Formula	System	Method	Ground-state partial charge on Zr from Bader analysis [e]	Initial-state ΔBE(Zr 3d5/2) range across like atoms (max − min) [eV]
bare monoclinic ZrO2(-111)	surface Zr atom (bonded to 6 O, and to N of the adsorbate; 0.9 Å below the adsorbate-free surface's top heavy atom; one of 2 alike) beside intact adsorbed SiH(NMe2)3, coverage 0.75 per nm²	r2SCAN on r2SCAN+rVV10 geometries	2.62	0.16